Calculated properties

crystal & space group & method & incompressibility [GPa] & experiment \\
\hline
GaInZn$_{2}$Sc$_{2}$O$_{8}$ & Cm & GGA-PBEsol & 159 & - \\
TiWS$_{4}$ & Imma & PET-OMAD-S (machine-learned potential) & 68 & - \\
MoSiO4 & Cmmm & GGA-PBEsol & 294 & - \\
WSO$_{6}$ & R$\bar{3}$ & DFT-LDA & 138 & - \\
CdAg5In2 & I4/mmm & SevenNet-0 (machine-learned potential) & 75 & - \\
ordered ZnTe$_{0.75}$Se$_{0.25}$ & P$\bar{4}$3m & MACE-MPA-0 (machine-learned potential) & 48 & - \\
Hf$_{5}$ZrC$_{3}$N$_{3}$ & Cm & PET-MAD-S 1.6 (machine-learned potential) & 215 & - \\
Cu$_{6}$AsPS$_{8}$ & Pm & PET-OMat-S (machine-learned potential) & 73 & - \\
ZrHfBr$_{7}$Cl & P1 & PET-OMAD-S+D3(BJ) (machine-learned potential) & 15 & - \\
CuAgAl2S2Se2 & P1 & PET-OMAD-S+D3(BJ) (machine-learned potential) & 75 & - \\
ordered Ga$_{0.2}$Al$_{0.8}$P & I$\bar{4}$ & SevenNet-l3i5+D3(BJ) (machine-learned potential) & 92 & - \\
InGaP2 & Cm & PET-MAD-S 1.6 (machine-learned potential) & 71 & - \\
Mg$_{5}$CaTe$_{6}$ & Cm & PET-OMat-S+D3(BJ) (machine-learned potential) & 35 & - \\
ordered GaP$_{0.4}$As$_{0.6}$ & Imm2 & GGA-PBEsol & 75 & - \\
BaSrZrSnO6 & F-43m & DFT-LDA & 173 & - \\
ordered Sn$_{0.5}$Si$_{0.5}$O$_{2}$ & I4$_{1}$md & GGA-PBEsol & 216 & - \\
RuNiGeSi & P21 & GGA-PBEsol & 204 & - \\
zinc orthosilicate & Pbam & GGA-PBEsol & 186 & - \\
ordered CdSe$_{0.5}$S$_{0.5}$ & P$\bar{4}$m2 & SevenNet-0 (machine-learned potential) & 47 & - \\
ordered Si$_{0.625}$Ge$_{0.375}$ & P$\bar{4}$3m & r2SCAN+rVV10 & 91 & - \\
cubic perovskite CaSnO3 & Pm-3m & GGA-PBE & 148 & CaSnO3 (Pnma): bulk modulus 163 GPa \\
Al5PAs3Sb & Imm2 & GGA-PBE & 66 & - \\
Hf2ZrSnO8 & Cm & GGA-PBE & 168 & - \\
cubic FeVSb & - & SevenNet-0 (machine-learned potential) & 120 & - \\